| Crystal | Symmetry | Case | Method | Result |
|---|---|---|---|---|
| cubic W-Mo-Fe compound W₁₅Mo₁₆Fe | F4̄3m | - | DFT (PBEsol) | magnetic moment 0.08 μB/atom |
| tetragonal AgZn₂GaSe₄ (silver zinc gallium selenide) | I4̄2m | neutral Ga vacancy, Ga-rich | r2SCAN meta-GGA | formation energy 4.00 eV |